According to rev-vdW-DF2, cyclo[CH(SiH3)CHCHCHCH]* -> cyclo[CH(SiH2)CHCHCHCH]* + H* on Si-terminated NiSi2(111) has a TS Si···H distance (bond cleavage) of 1.77 Å, a ν‡ (magnitude of the imaginary frequency, fixed slab) of 767 cm-1, a net charge on the adsorbate at the saddle point (Bader partitioning) of -1.22 e and an E_ZPE(TS) − E_ZPE(IS) of -0.07 eV.

At the rev-vdW-DF2 level, *SiH2N(CH3)2 → *SiHN(CH3)2 + *H on Mo5Si3(110) (Si-terminated) (remark: the barrier may be too low, as DFT didn't follow the whole path) shows a TS Si···H distance (bond cleavage) of 1.87 Å, a ν‡ (magnitude of the imaginary frequency, fixed slab) of 322 cm-1, a net charge on the adsorbate at the saddle point (Bader partitioning) of -0.04 e and an E_ZPE(TS) − E_ZPE(IS) of -0.07 eV.

At the rev-vdW-DF2 level, hydrogen loss from adsorbed SiH4 (SiH4* → SiH3* + H*) on the Ni/Si-terminated NiSi(010) slab with bulk axes b < a < c shows a TS Si···H distance (bond cleavage) of 2.22 Å, a ν‡ (magnitude of the imaginary frequency, fixed slab) of 474 cm-1, a net charge on the adsorbate at the saddle point (Bader partitioning) of -0.01 e and an E_ZPE(TS) − E_ZPE(IS) of -0.05 eV.

At the rev-vdW-DF2 level, H loss from SiH4* to give SiH3* and H* on the Si-terminated (111) facet of C54-type TiSi2 already carrying 8.8 Si adatoms per nm² (in-plane cell area 1.36 nm²) shows a TS Si···H distance (bond cleavage) of 1.68 Å, a ν‡ (magnitude of the imaginary frequency, fixed slab) of 391 cm-1, a net charge on the adsorbate at the saddle point (Bader partitioning) of -0.16 e and an E_ZPE(TS) − E_ZPE(IS) of -0.07 eV.